formula & symmetry & case & functional & remark & result \\
\hline
cubic BP & - & interstitial F atom (F_{i}), charge +1, no free-carrier scattering, 1e20 defects/cm³ & r²SCAN + T-matrix and Boltzmann transport & this method missed its lab check on dopants that give free carriers; rough, as an atom is too loosely held to be harmonic; its structure depends on the supercell's size & lattice thermal conductivity at 300 K with defect scattering from force-constant changes only (defect mass neglected) 252 W m-1 K-1 \\
β-Si3N4 & P63/m & Ga on Si's site, charge -1, no free-carrier scattering, 1e20 defects/cm³, averaged over directions & r²SCAN + T-matrix and Boltzmann transport & this method missed its lab check on dopants that give free carriers; this method makes the pure crystal's conductivity far too high & lattice thermal conductivity at 300 K with defect scattering from the mass difference only 127 W m-1 K-1 \\
α-Al2O3 & R-3c & N on O's site, neutral, 1 unpaired electron, 1e20 defects/cm³, averaged over directions & r²SCAN + T-matrix and Boltzmann transport & this method missed its lab check; leaves out scattering by the defect's spin or reorientation & lattice thermal conductivity at 300 K with defect scattering from the mass difference only 39.5 W m-1 K-1; phonon thermal conductivity at 300 K with defect-induced force-constant changes but no mass difference 38.4 W m-1 K-1 \\
monoclinic Ga2O3 & - & Zr at the Ga position (ZrGa), octahedral Ga site, charge +1, no free-carrier scattering, 1e20 defects/cm³, averaged over directions & HSE06 (partly with r²SCAN force constants) + T-matrix and Boltzmann transport & the same calculation in r2SCAN missed its lab check on dopants that give free carriers; the defect's scattering is probably a little low & phonon thermal conductivity at 300 K with mean free paths limited to 20 nm by boundary scattering 5.19 W m-1 K-1; phonon thermal conductivity at 300 K with mean free paths limited to 100 nm by boundary scattering 8.08 W m-1 K-1; phonon thermal conductivity at 300 K with mean free paths limited to 1000 nm by boundary scattering 12.0 W m-1 K-1 \\
wurtzite AlN & P63mc & interstitial B atom (B_{i}), charge +3, no free-carrier scattering, 1e20 defects/cm³, averaged over directions & PBEsol (partly with r²SCAN force constants) + T-matrix and Boltzmann transport & the same calculation in r2SCAN missed its lab check on dopants that give free carriers; the defect's scattering is probably a little low; from a small supercell, whose images affect the defect strongly & phonon thermal conductivity at 300 K with mean free paths limited to 20 nm by boundary scattering 22.9 W m-1 K-1; phonon thermal conductivity at 300 K with mean free paths limited to 100 nm by boundary scattering 41.6 W m-1 K-1; phonon thermal conductivity at 300 K with mean free paths limited to 1000 nm by boundary scattering 69.4 W m-1 K-1 \\
zinc-blende AlAs & F-43m & Mo on Al's site, charge +1, 2 unpaired electrons, no free-carrier scattering & PBEsol (partly with r²SCAN force constants) + T-matrix and Boltzmann transport & the same calculation in r2SCAN missed its lab check on dopants that give free carriers; the defect's scattering is probably a little low; leaves out scattering by the defect's spin or reorientation & κph (T = 300 K, n_def = 1 × 10¹⁷ cm⁻³) 70.4 W m-1 K-1; κ_lat(300 K) at a defect concentration of 1×10¹⁸ cm⁻³ 69.1 W m-1 K-1; phonon contribution to the thermal conductivity at 300 K with 1 × 10¹⁹ defects per cm³ 59.6 W m-1 K-1; κ_latt(300 K) at a defect concentration of 1×10²⁰ cm⁻³ 32.9 W m-1 K-1; kL (300 K, defect conc. 1e21 cm⁻³) 12.4 W m-1 K-1 \\
C & Fd-3m & substitutional Sn impurity (SnC), neutral & r²SCAN + T-matrix and Boltzmann transport & this method missed its lab check & κph (T = 300 K, n_def = 1 × 10¹⁷ cm⁻³) 2310 W m-1 K-1; κ_lat(300 K) at a defect concentration of 1×10¹⁸ cm⁻³ 2130 W m-1 K-1; phonon contribution to the thermal conductivity at 300 K with 1 × 10¹⁹ defects per cm³ 1430 W m-1 K-1; κ_latt(300 K) at a defect concentration of 1×10²⁰ cm⁻³ 456 W m-1 K-1 \\
zinc-blende InAs & F-43m & N on As's site, neutral, 1e20 defects/cm³ & r²SCAN + T-matrix and Boltzmann transport & this method missed its lab check; the host's gap nearly or wholly closes in this functional & lattice thermal conductivity at 300 K with defect scattering from the mass difference only 21.5 W m-1 K-1; phonon thermal conductivity at 300 K with defect-induced force-constant changes but no mass difference 19.2 W m-1 K-1 \\
3C-SiC & F-43m & Te on C's site, charge +1, 1 unpaired electron, no free-carrier scattering, 1e20 defects/cm³ & PBEsol (partly with r²SCAN force constants) + T-matrix and Boltzmann transport & the same calculation in r2SCAN missed its lab check on dopants that give free carriers; the defect's scattering is probably a little low; leaves out scattering by the defect's spin or reorientation; may not be converged in the phonon mesh & phonon thermal conductivity at 300 K with mean free paths limited to 20 nm by boundary scattering 28.3 W m-1 K-1; phonon thermal conductivity at 300 K with mean free paths limited to 100 nm by boundary scattering 59.1 W m-1 K-1; phonon thermal conductivity at 300 K with mean free paths limited to 1000 nm by boundary scattering 90.4 W m-1 K-1 \\
bixbyite In2O3 & - & F at the O position (FO), charge +1, no free-carrier scattering & HSE06 (partly with r²SCAN force constants) + T-matrix and Boltzmann transport & the same calculation in r2SCAN missed its lab check on dopants that give free carriers; the defect's scattering is probably a little low; the change in the bonds probably reaches beyond the atoms calculated & κph (T = 300 K, n_def = 1 × 10¹⁷ cm⁻³) 12.8 W m-1 K-1; κ_lat(300 K) at a defect concentration of 1×10¹⁸ cm⁻³ 12.8 W m-1 K-1; phonon contribution to the thermal conductivity at 300 K with 1 × 10¹⁹ defects per cm³ 12.7 W m-1 K-1; κ_latt(300 K) at a defect concentration of 1×10²⁰ cm⁻³ 12.4 W m-1 K-1; kL (300 K, defect conc. 1e21 cm⁻³) 10.5 W m-1 K-1 \\
monoclinic HfO2 & P21/c & O vacancy, fourfold O site, charge +2, no free-carrier scattering, 1e20 defects/cm³, axes a < b < c & HSE06 (partly with r²SCAN force constants) + T-matrix and Boltzmann transport & the same calculation in r2SCAN missed its lab check on dopants that give free carriers; the defect's scattering is probably a little low; the host's anharmonic force constants fit less well than usual; a lower structure may have been missed; this charge state may not be the stable one & a-axis phonon thermal conductivity at 300 K 10.6 W m-1 K-1; κL along b at 300 K 10.7 W m-1 K-1; phonon thermal conductivity normal to the (001) plane at 300 K 9.01 W m-1 K-1 \\
bromellite (BeO) & - & N at the O position (NO), charge -1, no free-carrier scattering, 1e20 defects/cm³ & r²SCAN + T-matrix and Boltzmann transport & this method missed its lab check on dopants that give free carriers; the defect's scattering is probably a little low; the change in the bonds probably reaches beyond the atoms calculated & κL (⊥ c, 300 K) 300 W m-1 K-1; lattice contribution to the thermal conductivity in the c direction at 300 K 295 W m-1 K-1 \\
α-GaN & - & Na at the Ga position (NaGa), charge -2, no free-carrier scattering, 1e20 defects/cm³, averaged over directions & r²SCAN + T-matrix and Boltzmann transport & this method missed its lab check on dopants that give free carriers; the defect's scattering is probably a little low & phonon thermal conductivity at 300 K with defect-induced force-constant changes but no mass difference 115 W m-1 K-1 \\
zinc-blende GaP & F-43m & vanadium at the Ga position, neutral, 2 unpaired electrons & PBEsol (partly with r²SCAN force constants) + T-matrix and Boltzmann transport & the same calculation in r2SCAN missed its lab check; leaves out scattering by the defect's spin or reorientation; from a small supercell, whose images affect the defect strongly & κph (T = 300 K, n_def = 1 × 10¹⁷ cm⁻³) 96.8 W m-1 K-1; κ_lat(300 K) at a defect concentration of 1×10¹⁸ cm⁻³ 96.0 W m-1 K-1; phonon contribution to the thermal conductivity at 300 K with 1 × 10¹⁹ defects per cm³ 88.5 W m-1 K-1; κ_latt(300 K) at a defect concentration of 1×10²⁰ cm⁻³ 57.1 W m-1 K-1; kL (300 K, defect conc. 1e21 cm⁻³) 24.5 W m-1 K-1 \\
BN & F-43m & H at the N position (HN), charge -2, H relaxed off the site, like an interstitial beside a vacancy, no free-carrier scattering & PBEsol (partly with r²SCAN force constants) + T-matrix and Boltzmann transport & the same calculation in r2SCAN missed its lab check on dopants that give free carriers; the defect's scattering is probably a little low; from a small supercell, whose images affect the defect strongly; rough, as a distortion around the defect is nearly unstable & κph (T = 300 K, n_def = 1 × 10¹⁷ cm⁻³) 866 W m-1 K-1; κ_lat(300 K) at a defect concentration of 1×10¹⁸ cm⁻³ 846 W m-1 K-1; phonon contribution to the thermal conductivity at 300 K with 1 × 10¹⁹ defects per cm³ 706 W m-1 K-1; κ_latt(300 K) at a defect concentration of 1×10²⁰ cm⁻³ 349 W m-1 K-1; kL (300 K, defect conc. 1e21 cm⁻³) 113 W m-1 K-1 \\
ZnInGaO4 & R3m & Hf at the Zn position (HfZn), ordered model, charge +2, no free-carrier scattering, 1e20 defects/cm³, averaged over directions & HSE06 (partly with r²SCAN force constants) + T-matrix and Boltzmann transport & the same calculation in r2SCAN missed its lab check on dopants that give free carriers; the defect's scattering is probably a little low; the real, disordered material conducts heat much less well & phonon thermal conductivity at 300 K with mean free paths limited to 20 nm by boundary scattering 4.98 W m-1 K-1; phonon thermal conductivity at 300 K with mean free paths limited to 100 nm by boundary scattering 8.24 W m-1 K-1; phonon thermal conductivity at 300 K with mean free paths limited to 1000 nm by boundary scattering 13.6 W m-1 K-1 \\